Al4AsSb3 (I-42m) was studied in GGA-PBEsol, where its wavenumber of the lowest-lying optical phonon at the Brillouin zone centre (negative if imaginary) equals 66.49 cm-1. indium monoantimonide (+2% biaxial strain in the (001) plane) was studied in r²SCAN, where its wavenumber of the lowest-lying optical phonon at the Brillouin zone centre (negative if imaginary) equals 169.2 cm-1, its average κ_L at 300 K equals 14.87 W/mK, its κ_lat ⊥ c at 300 K equals 15.14 W/mK, its c-axis component of the lattice thermal conductivity tensor at 300 K equals 14.32 W/mK and its isotopically pure lattice thermal conductivity κ_pure at 300 K, averaged over x, y and z equals 14.95 W/mK. Experimentally, unstrained InSb (F-43m) has a thermal conductivity of 0.18 W/(cm K) (300 K), a thermal conductivity of 0.17 W/(cm K) (273 K) and a thermal conductivity of 0.166 W/(cm K) (300 K, lattice part).